| compound | space group | system | functional | average volume per atom [Å3/atom] |
|---|---|---|---|---|
| ordered TiSi0.5Ge0.5N2O | #1 | under biaxial strain of -0.5% in the (001) plane | DFT (PBEsol) | 14.7 |
| Ag3CuAl8 | #21 | - | r2SCAN meta-GGA | 16.6 |
| CoCu3 | #166 | - | DFT (PBE) | 11.6 |
| HfMoFe2Sb2 | #160 | under biaxial strain of +0.5% in the (0001) plane | PET-OMAD-S (machine-learned potential) | 17.3 |